With r2SCAN+rVV10, we obtain for a free-standing (111) slab of polar orthorhombic (Pca21) ZrO2 with 5 cation layers (c-axis polarization, 4 H2O added to each side of the slab, in-plane cell area 46 Å²) (remark: not checked against measurements) an avg. O bond length (O CN = 3, positive polar face) of 2.12 Å, an average Bader charge of O_3c on the P+ surface of -1.32 e, an avg. O bond length (O CN = 4, positive polar face) of 2.21 Å, an average Bader charge of O_4c on the P+ surface of -1.35 e, an average cation–OH bond length for 1-fold coordinated OH on the positive polar surface of 2.14 Å and an average Bader charge q_B of OH attached to 1 cation on the positively polarised face of -0.71 e.

Calculations on an isolated slab with 5 metal-atom layers built from bulk P42/nmc HfO2 in the (101) orientation (indexed with a = 3.6 Å, b = 3.6 Å, c = 5.2 Å, coverage of 2 H2O per 45 Å² on each surface) with r2SCAN+rVV10 (remark: not checked against measurements; it may have no barrier to the lower form; only metastable) yield an average bond length of 3-fold coordinated surface O of 2.10 Å, an average q_Bader of surface O bound to 3 cations of -1.32 e, an average bond length of 4-fold coordinated surface O of 2.20 Å, an average q_Bader of surface O bound to 4 cations of -1.35 e, an average M–OH bond length for surface OH coordinated to 1 cation of 2.04 Å and an average q_Bader of surface OH bound to 1 cation of -0.65 e.

With r2SCAN+rVV10, we obtain for an isolated slab with 8 metal-atom layers built from bulk P42/nmc Hf0.5Zr0.5O2 in the (112) orientation (Miller indices referred to a 3.6 × 3.6 × 5.2 Å cell, alternating Hf and Zr planes, 3 O adsorbed as peroxide per 37 Å² cell on each surface) (remark: not checked against measurements; it may have no barrier to the lower form; only metastable) a mean cation–O bond length for 3-coordinate O on the higher-vacuum-level side of 2.07 Å, an average Bader charge of 3-fold cation-coordinated oxygen at the higher-vacuum-level surface of -1.28 e, a mean bond length of peroxide O bound to 1 cation (at the face with the higher vacuum level) of 2.02 Å, a mean Bader charge of peroxide O bound to 1 cation (at the face with the higher vacuum level) of -0.55 e, a mean bond length of peroxide O bound to 2 cations (at the face with the higher vacuum level) of 2.20 Å and a mean Bader charge of peroxide O bound to 2 cations (at the face with the higher vacuum level) of -0.66 e.

With r2SCAN+rVV10, we obtain for a free-standing (0001) film of 8 cation layers cut from α (corundum, R-3c) Al2O3 (indexed on a 4.8 × 4.8 × 13.0 Å cell, with 1 × (O added as a peroxide) on each face per 20 Å² cell) (remark: not checked against measurements) an average bond length of 3-fold coordinated surface O of 1.79 Å, an average q_Bader of surface O bound to 3 cations of -1.64 e, a mean bond length of peroxide O bound to 1 cation (at the surface) of 1.78 Å, a mean Bader charge of peroxide O bound to 1 cation (at the surface) of -0.68 e, a mean bond length of peroxide O bound to 3 cations (at the surface) of 1.88 Å and a mean Bader charge of peroxide O bound to 3 cations (at the surface) of -1.03 e.